Simulation summary

We ran DFT (r2SCAN) on bismuth incorporated on the antimony sublattice ($\mathrm{Bi_{Sb}}$) in cubic AuSb$_2$ in Pa$\bar{3}$, #205 (6.25% Bi) and found that its lattice constant a is 6.745 Å, its mean distance from the doped site to its 4 nearest neighbours is 2.893 Å and its change in volume per atom is 0.536 %.
We ran DFT-PBEsol on Hg3Zn3S5Se in P3m1 and found that its lattice constant a is 3.970 Å and its lattice constant c is 19.99 Å.